First-principles data

amorphous In-Zn oxide (In:Zn = 2:1), O atom (bonded to 2 In and 2 Zn; 2.91 Å from the defect) at an O vacancy (charge +2; the missing O was bonded to 3 In and 1 Zn; nearest metals In at 2.0 Å, Zn at 2.4 Å, In at 2.5 Å, In at 2.6 Å and Zn at 3.2 Å) by r2SCAN (remark: not checked against measurements; a learned potential made the glass; without the cell's charged background, about 0.2 eV higher per unit of positive charge; with the core hole its sign may differ) -> initial-state O 1s binding energy relative to the average for oxygen in the defect-free film 0.19 eV, initial-state O 1s core-level shift (CLS) from the same atom's binding energy in the pristine structure 0.29 eV
a-In-Ga-O (cation ratio In:Ga = 2:1), O atom (bonded to 3 In and 1 Ga; 3.99 Å from the defect) (the higher in shift of 2 such) at interstitial H (charge -1; as H on metal; nearest metals Ga at 1.6 Å, In at 2.5 Å, In at 2.8 Å, In at 3.0 Å and Ga at 3.2 Å) by r2SCAN (remark: not checked against measurements; a learned potential made the glass; usually not the lowest form at this charge; without the cell's charged background, about 0.2 eV higher per unit of positive charge; with the core hole its sign may differ) -> initial-state O 1s binding energy relative to the average for oxygen in the defect-free film 0.12 eV, initial-state O 1s core-level shift (CLS) from the same atom's binding energy in the pristine structure -0.06 eV
a-In-Zn-O (cation ratio In:Zn = 5:1), O atom (bonded to 2 In and 2 Zn; 3.90 Å from the defect) at interstitial H (charge +1; as a hydroxyl; nearest metals Zn at 2.5 Å, In at 2.6 Å, In at 2.6 Å, In at 3.0 Å and Zn at 3.2 Å) by r2SCAN (remark: not checked against measurements; a learned potential made the glass; without the cell's charged background, about 0.2 eV higher per unit of positive charge; with the core hole its sign may differ) -> initial-state O 1s binding energy relative to the average for oxygen in the defect-free film 0.58 eV, initial-state O 1s core-level shift (CLS) from the same atom's binding energy in the pristine structure -0.01 eV
non-crystalline In–Ga–Zn oxide with [In]:[Ga]:[Zn] = 1:4:1, O atom (bonded to 3 Ga; 2.10 Å from the defect) at an O vacancy holding one H (charge -1; as H on metal; the missing O was bonded to 3 Ga; nearest metals Ga at 1.7 Å, Ga at 1.7 Å, Ga at 1.7 Å, Ga at 3.5 Å and Ga at 3.7 Å) by r2SCAN (remark: not checked against measurements; a learned potential made the glass; metals trap two of the electrons, and in HSE06 such forms are almost never as stable as charge +1; without the cell's charged background, about 0.2 eV higher per unit of positive charge; with the core hole its sign may differ) -> initial-state O 1s binding energy relative to the average for oxygen in the defect-free film -0.09 eV, initial-state O 1s core-level shift (CLS) from the same atom's binding energy in the pristine structure 0.15 eV
non-crystalline In–Ga–Zn oxide with [In]:[Ga]:[Zn] = 1:2:1, O atom (neighbours Ga at 1.79 Å (which has 4 O), Ga at 1.92 Å (4 O), In at 2.10 Å (6 O); 3.71 Å from the defect) at an O vacancy holding one H (charge -1; as H on metal; the missing O was bonded to 1 In and 2 Ga; nearest metals Ga at 1.9 Å, Ga at 1.9 Å, Zn at 3.0 Å, Ga at 3.1 Å and Ga at 3.2 Å) by r2SCAN (remark: not checked against measurements; a learned potential made the glass; it may ionize in a larger cell; metals trap two of the electrons, and in HSE06 such forms are almost never as stable as charge +1; includes a lasting rearrangement of the glass; without the cell's charged background, about 0.2 eV higher per unit of positive charge; with the core hole its sign may differ) -> initial-state O 1s binding energy relative to the average for oxygen in the defect-free film -0.63 eV, initial-state O 1s core-level shift (CLS) from the same atom's binding energy in the pristine structure -0.47 eV
non-crystalline In–Ga–Zn oxide with [In]:[Ga]:[Zn] = 2:1:3, O atom (bonded to 2 In and 2 Zn; 3.79 Å from the defect) at an O vacancy holding one H (charge +1; as H on metal; the missing O was bonded to 3 In and 1 Zn; nearest metals In at 2.0 Å, Zn at 2.3 Å, In at 2.4 Å, In at 2.5 Å and Zn at 2.8 Å) by r2SCAN (remark: not checked against measurements; a learned potential made the glass; without the cell's charged background, about 0.2 eV higher per unit of positive charge; with the core hole its sign may differ) -> initial-state O 1s binding energy relative to the average for oxygen in the defect-free film -0.25 eV, initial-state O 1s core-level shift (CLS) from the same atom's binding energy in the pristine structure 0.07 eV
amorphous In-Ga-Zn oxide (In:Ga:Zn = 2:1:2), O atom (bonded to 2 In and 1 Ga; 3.95 Å from the defect) at an O vacancy holding two H (charge +2; as one H on metal and a hydroxyl; the missing O was bonded to 1 In, 1 Ga and 1 Zn; nearest metals Ga at 1.7 Å, In at 2.3 Å, Zn at 2.4 Å, In at 3.3 Å and Zn at 3.4 Å) by r2SCAN (remark: not checked against measurements; a learned potential made the glass; without the cell's charged background, about 0.2 eV higher per unit of positive charge; with the core hole its sign may differ) -> initial-state O 1s binding energy relative to the average for oxygen in the defect-free film -0.19 eV, initial-state O 1s core-level shift (CLS) from the same atom's binding energy in the pristine structure 0.16 eV
am-In2O3, O atom (bonded to 4 In; 2.49 Å from the defect) at two interstitial H from a split H2 (charge 0; as one H on metal and a hydroxyl; the metals nearest to either H are In at 1.9 Å, In at 2.1 Å, In at 2.6 Å, In at 2.6 Å and In at 3.1 Å) by r2SCAN (remark: not checked against measurements; a learned potential made the glass; includes a lasting rearrangement of the glass; with the core hole its sign may differ) -> initial-state O 1s binding energy relative to the average for oxygen in the defect-free film 0.18 eV, initial-state O 1s core-level shift (CLS) from the same atom's binding energy in the pristine structure -0.43 eV
amorphous In-Ga-Zn oxide (In:Ga:Zn = 3:2:1), O atom (bonded to 2 In and 1 Ga; 3.96 Å from the defect) at an O vacancy (charge 0; the missing O was bonded to 1 In, 2 Ga and 1 Zn; nearest metals Ga at 1.8 Å, In at 1.8 Å, Zn at 2.5 Å, Ga at 2.5 Å and Ga at 3.5 Å) by r2SCAN (remark: not checked against measurements; a learned potential made the glass; with the core hole its sign may differ) -> initial-state O 1s binding energy relative to the average for oxygen in the defect-free film -0.59 eV, initial-state O 1s core-level shift (CLS) from the same atom's binding energy in the pristine structure 0.05 eV
amorphous In-Zn oxide (In:Zn = 1:2), O atom (bonded to 1 In and 3 Zn; 2.93 Å from the defect) at an O vacancy holding one H (charge +1; as H on metal; the missing O was bonded to 2 In and 2 Zn; nearest metals Zn at 1.9 Å, In at 2.1 Å, In at 2.2 Å, Zn at 2.7 Å and Zn at 3.4 Å) by r2SCAN (remark: not checked against measurements; a learned potential made the glass; includes a lasting rearrangement of the glass; without the cell's charged background, about 0.2 eV higher per unit of positive charge; with the core hole its sign may differ) -> initial-state O 1s binding energy relative to the average for oxygen in the defect-free film -0.14 eV, initial-state O 1s core-level shift (CLS) from the same atom's binding energy in the pristine structure -0.07 eV
non-crystalline In–Ga–Zn oxide with [In]:[Ga]:[Zn] = 1:3:6, O atom (bonded to 1 In, 1 Ga and 1 Zn; 3.07 Å from the defect) at an O vacancy holding one H (charge -1; as H on metal; the missing O was bonded to 1 In, 1 Ga and 2 Zn; nearest metals Zn at 1.5 Å, Ga at 1.7 Å, Zn at 2.0 Å, In at 2.6 Å and Ga at 3.5 Å) by r2SCAN (remark: not checked against measurements; a learned potential made the glass; metals trap two of the electrons, and in HSE06 such forms are almost never as stable as charge +1; without the cell's charged background, about 0.2 eV higher per unit of positive charge; with the core hole its sign may differ) -> initial-state O 1s binding energy relative to the average for oxygen in the defect-free film -0.22 eV, initial-state O 1s core-level shift (CLS) from the same atom's binding energy in the pristine structure -0.20 eV
a-Ga-Zn-O (cation ratio Ga:Zn = 1:5), O atom (bonded to 1 Ga and 2 Zn; 3.01 Å from the defect) at interstitial H (charge -1; as a hydroxyl; nearest metals Zn at 2.5 Å, Zn at 2.5 Å, Zn at 3.3 Å, Zn at 3.4 Å and Zn at 3.6 Å) by r2SCAN (remark: not checked against measurements; a learned potential made the glass; it may ionize in a larger cell; metals trap two of the electrons, and in HSE06 such forms are almost never as stable as charge +1; without the cell's charged background, about 0.2 eV higher per unit of positive charge; with the core hole its sign may differ) -> initial-state O 1s binding energy relative to the average for oxygen in the defect-free film -0.77 eV, initial-state O 1s core-level shift (CLS) from the same atom's binding energy in the pristine structure -0.26 eV
a-In-Zn-O (cation ratio In:Zn = 1:1), O atom (bonded to 3 In and 1 Zn; to 2 In and 2 Zn without the defect; 3.58 Å from the defect) at an O vacancy with one H 4.2 Å away (charge +1; as H on metal; the missing O was bonded to 3 In and 1 Zn; the metals nearest to the vacant site are In at 2.0 Å, In at 2.3 Å, In at 2.5 Å, Zn at 2.6 Å and Zn at 2.6 Å) by r2SCAN (remark: not checked against measurements; a learned potential made the glass; without the cell's charged background, about 0.2 eV higher per unit of positive charge; with the core hole its sign may differ) -> initial-state O 1s binding energy relative to the average for oxygen in the defect-free film 0.10 eV, initial-state O 1s core-level shift (CLS) from the same atom's binding energy in the pristine structure -0.24 eV
a-In-Ga-O (cation ratio In:Ga = 1:5), O atom (bonded to 3 Ga; 2.88 Å from the defect) (the lower in shift of 2 such) at an O vacancy holding two H (charge 0; as two H on metals; the missing O was bonded to 3 Ga; nearest metals Ga at 1.9 Å, Ga at 1.9 Å, Ga at 2.1 Å, Ga at 3.1 Å and Ga at 3.6 Å) by r2SCAN (remark: not checked against measurements; a learned potential made the glass; with the core hole its sign may differ) -> initial-state O 1s binding energy relative to the average for oxygen in the defect-free film -0.05 eV, initial-state O 1s core-level shift (CLS) from the same atom's binding energy in the pristine structure -0.12 eV
a-In-Ga-O (cation ratio In:Ga = 1:1), O atom (bonded to 1 In and 2 Ga; to 1 In and 3 Ga without the defect; 2.14 Å from the defect) at an O vacancy holding two H (charge +2; as one H on metal and a hydroxyl; the missing O was bonded to 2 In and 2 Ga; nearest metals Ga at 2.0 Å, In at 2.3 Å, Ga at 2.3 Å, In at 3.0 Å and In at 3.3 Å) by r2SCAN (remark: not checked against measurements; a learned potential made the glass; without the cell's charged background, about 0.2 eV higher per unit of positive charge; with the core hole its sign may differ) -> initial-state O 1s binding energy relative to the average for oxygen in the defect-free film 0.33 eV, initial-state O 1s core-level shift (CLS) from the same atom's binding energy in the pristine structure -0.30 eV
amorphous In-Zn oxide (In:Zn = 1:3), O atom (bonded to 1 In and 3 Zn; 2.85 Å from the defect) at an O vacancy holding one H (charge -1; as H on metal; the missing O was bonded to 1 In and 3 Zn; nearest metals Zn at 1.9 Å, Zn at 2.1 Å, Zn at 2.1 Å, In at 2.2 Å and Zn at 3.1 Å) by r2SCAN (remark: not checked against measurements; a learned potential made the glass; it may ionize in a larger cell; metals trap two of the electrons, and in HSE06 such forms are almost never as stable as charge +1; without the cell's charged background, about 0.2 eV higher per unit of positive charge; with the core hole its sign may differ) -> initial-state O 1s binding energy relative to the average for oxygen in the defect-free film -0.14 eV, initial-state O 1s core-level shift (CLS) from the same atom's binding energy in the pristine structure -0.18 eV
amorphous In-Ga-Zn oxide (In:Ga:Zn = 4:1:1), O atom (bonded to 4 In; to 3 In without the defect; 3.08 Å from the defect) at an O vacancy holding one H (charge +1; as H on metal; the missing O was bonded to 3 In; nearest metals In at 2.1 Å, In at 2.2 Å, In at 2.9 Å, In at 3.7 Å and In at 3.7 Å) by r2SCAN (remark: not checked against measurements; a learned potential made the glass; without the cell's charged background, about 0.2 eV higher per unit of positive charge; with the core hole its sign may differ) -> initial-state O 1s binding energy relative to the average for oxygen in the defect-free film -0.48 eV, initial-state O 1s core-level shift (CLS) from the same atom's binding energy in the pristine structure 0.09 eV
amorphous Ga-Zn oxide (Ga:Zn = 5:1), O atom (bonded to 3 Ga; 3.21 Å from the defect) at an O vacancy with one H 4.0 Å away (charge +1; as H on metal; the missing O was bonded to 3 Ga; the metals nearest to the vacant site are Ga at 1.7 Å, Ga at 2.1 Å, Ga at 2.4 Å, Ga at 3.0 Å and Ga at 3.4 Å) by r2SCAN (remark: not checked against measurements; a learned potential made the glass; includes a lasting rearrangement of the glass; without the cell's charged background, about 0.2 eV higher per unit of positive charge; with the core hole its sign may differ) -> initial-state O 1s binding energy relative to the average for oxygen in the defect-free film -0.17 eV, initial-state O 1s core-level shift (CLS) from the same atom's binding energy in the pristine structure 0.34 eV
a-Ga-Zn-O (cation ratio Ga:Zn = 2:1), O atom (bonded to 2 Ga and 1 Zn; 2.77 Å from the defect) at an O vacancy (charge 0; the missing O was bonded to 2 Ga and 2 Zn; nearest metals Ga at 1.6 Å, Ga at 1.8 Å, Zn at 2.5 Å, Zn at 2.6 Å and Zn at 2.8 Å) by r2SCAN (remark: not checked against measurements; a learned potential made the glass; with the core hole its sign may differ) -> initial-state O 1s binding energy relative to the average for oxygen in the defect-free film -0.72 eV, initial-state O 1s core-level shift (CLS) from the same atom's binding energy in the pristine structure -0.06 eV
non-crystalline In–Ga–Zn oxide with [In]:[Ga]:[Zn] = 3:1:1, O atom (bonded to 2 In and 1 Ga; 2.45 Å from the defect) at an O vacancy with one H 2.2 Å away (charge -1; as H on metal; the missing O was bonded to 2 In and 1 Zn; the metals nearest to the vacant site are In at 1.6 Å, Zn at 1.7 Å, In at 2.4 Å, Ga at 3.3 Å and In at 3.5 Å) by r2SCAN (remark: not checked against measurements; a learned potential made the glass; it may ionize in a larger cell; metals trap two of the electrons, and in HSE06 such forms are almost never as stable as charge +1; without the cell's charged background, about 0.2 eV higher per unit of positive charge; with the core hole its sign may differ) -> initial-state O 1s binding energy relative to the average for oxygen in the defect-free film -0.09 eV, initial-state O 1s core-level shift (CLS) from the same atom's binding energy in the pristine structure -0.05 eV
non-crystalline In–Ga–Zn oxide with [In]:[Ga]:[Zn] = 2:3:1, O atom (bonded to 2 In and 2 Ga; 2.63 Å from the defect) at an O vacancy with one H 2.1 Å away (charge -1; as H on metal; the missing O was bonded to 1 In and 2 Ga; the metals nearest to the vacant site are Ga at 1.6 Å, Ga at 1.6 Å, In at 2.3 Å, Ga at 3.5 Å and Ga at 3.8 Å) by r2SCAN (remark: not checked against measurements; a learned potential made the glass; metals trap two of the electrons, and in HSE06 such forms are almost never as stable as charge +1; without the cell's charged background, about 0.2 eV higher per unit of positive charge; with the core hole its sign may differ) -> initial-state O 1s binding energy relative to the average for oxygen in the defect-free film 0.21 eV, initial-state O 1s core-level shift (CLS) from the same atom's binding energy in the pristine structure -0.24 eV
a-In-Ga-O (cation ratio In:Ga = 1:2), O atom (bonded to 1 In and 2 Ga; 2.69 Å from the defect) at an O vacancy holding one H (charge -1; as H on metal; the missing O was bonded to 3 Ga; nearest metals Ga at 1.6 Å, In at 2.2 Å, Ga at 2.3 Å, Ga at 2.9 Å and Ga at 3.4 Å) by r2SCAN (remark: not checked against measurements; a learned potential made the glass; metals trap two of the electrons, and in HSE06 such forms are almost never as stable as charge +1; without the cell's charged background, about 0.2 eV higher per unit of positive charge; with the core hole its sign may differ) -> initial-state O 1s binding energy relative to the average for oxygen in the defect-free film -0.48 eV, initial-state O 1s core-level shift (CLS) from the same atom's binding energy in the pristine structure -0.02 eV
a-InGaZnO4 (low density, 5.24 g/cc), O atom (bonded to 1 In and 2 Zn; 3.94 Å from the defect) at an O vacancy (charge +2; the missing O was bonded to 1 In, 1 Ga and 1 Zn; nearest metals Zn at 1.8 Å, In at 2.3 Å, Ga at 2.5 Å, Ga at 3.5 Å and In at 4.0 Å) by r2SCAN (remark: not checked against measurements; a learned potential made the glass; includes a lasting rearrangement of the glass; without the cell's charged background, about 0.2 eV higher per unit of positive charge; with the core hole its sign may differ) -> initial-state O 1s binding energy relative to the average for oxygen in the defect-free film -0.38 eV, initial-state O 1s core-level shift (CLS) from the same atom's binding energy in the pristine structure 0.32 eV
amorphous Ga-Zn oxide (Ga:Zn = 1:1), O atom (bonded to 2 Ga and 1 Zn; 3.94 Å from the defect) at an O vacancy (charge +2; the missing O was bonded to 2 Ga and 2 Zn; nearest metals Ga at 2.2 Å, Zn at 2.4 Å, Zn at 2.5 Å, Ga at 2.6 Å and Ga at 3.2 Å) by r2SCAN (remark: not checked against measurements; a learned potential made the glass; without the cell's charged background, about 0.2 eV higher per unit of positive charge; with the core hole its sign may differ) -> initial-state O 1s binding energy relative to the average for oxygen in the defect-free film 0.30 eV, initial-state O 1s core-level shift (CLS) from the same atom's binding energy in the pristine structure 0.37 eV
a-In-Zn-O (cation ratio In:Zn = 1:5), O atom (bonded to 2 In and 2 Zn; 3.10 Å from the defect) at an O vacancy (charge +2; the missing O was bonded to 2 In and 2 Zn; nearest metals In at 2.4 Å, In at 2.5 Å, Zn at 2.6 Å, Zn at 2.6 Å and Zn at 3.4 Å) by r2SCAN (remark: not checked against measurements; a learned potential made the glass; without the cell's charged background, about 0.2 eV higher per unit of positive charge; with the core hole its sign may differ) -> initial-state O 1s binding energy relative to the average for oxygen in the defect-free film 0.69 eV, initial-state O 1s core-level shift (CLS) from the same atom's binding energy in the pristine structure 0.03 eV
non-crystalline In–Ga–Zn oxide with [In]:[Ga]:[Zn] = 5:1:3, O atom (bonded to 3 In and 1 Zn; 3.58 Å from the defect) at interstitial H (charge -1; as H on metal; nearest metals Zn at 1.7 Å, In at 1.9 Å, In at 2.7 Å, In at 3.3 Å and Ga at 3.3 Å) by r2SCAN (remark: not checked against measurements; a learned potential made the glass; usually not the lowest form at this charge; without the cell's charged background, about 0.2 eV higher per unit of positive charge; with the core hole its sign may differ) -> initial-state O 1s binding energy relative to the average for oxygen in the defect-free film -0.16 eV, initial-state O 1s core-level shift (CLS) from the same atom's binding energy in the pristine structure -0.07 eV
non-crystalline In–Ga–Zn oxide with [In]:[Ga]:[Zn] = 2:1:1, O atom (bonded to 1 In, 1 Ga and 1 Zn; 3.72 Å from the defect) at an O vacancy (charge 0; the missing O was bonded to 3 In and 1 Zn; nearest metals In at 1.8 Å, Zn at 2.1 Å, In at 2.3 Å, In at 2.3 Å and Ga at 3.3 Å) by r2SCAN (remark: not checked against measurements; a learned potential made the glass; with the core hole its sign may differ) -> initial-state O 1s binding energy relative to the average for oxygen in the defect-free film -0.31 eV, initial-state O 1s core-level shift (CLS) from the same atom's binding energy in the pristine structure 0.03 eV
amorphous In-Ga-Zn oxide (In:Ga:Zn = 4:2:3), O atom (bonded to 2 In and 2 Ga; 2.76 Å from the defect) at an O vacancy with one H 2.8 Å away (charge -1; as H on metal; the missing O was bonded to 3 In; the metals nearest to the vacant site are In at 1.9 Å, In at 2.0 Å, In at 2.5 Å, In at 3.1 Å and In at 3.2 Å) by r2SCAN (remark: not checked against measurements; a learned potential made the glass; metals trap two of the electrons, and in HSE06 such forms are almost never as stable as charge +1; without the cell's charged background, about 0.2 eV higher per unit of positive charge; with the core hole its sign may differ) -> initial-state O 1s binding energy relative to the average for oxygen in the defect-free film -0.36 eV, initial-state O 1s core-level shift (CLS) from the same atom's binding energy in the pristine structure -0.27 eV
amorphous In-Ga-Zn oxide (In:Ga:Zn = 5:1:6), O atom (bonded to 1 Ga and 3 Zn; 2.65 Å from the defect) at an O vacancy with one H 2.7 Å away (charge -1; as H on metal; the missing O was bonded to 2 In and 2 Zn; the metals nearest to the vacant site are In at 1.7 Å, Zn at 1.9 Å, In at 2.0 Å, Zn at 2.7 Å and Ga at 3.6 Å) by r2SCAN (remark: not checked against measurements; a learned potential made the glass; it may ionize in a larger cell; metals trap two of the electrons, and in HSE06 such forms are almost never as stable as charge +1; without the cell's charged background, about 0.2 eV higher per unit of positive charge; with the core hole its sign may differ) -> initial-state O 1s binding energy relative to the average for oxygen in the defect-free film -0.37 eV, initial-state O 1s core-level shift (CLS) from the same atom's binding energy in the pristine structure -0.12 eV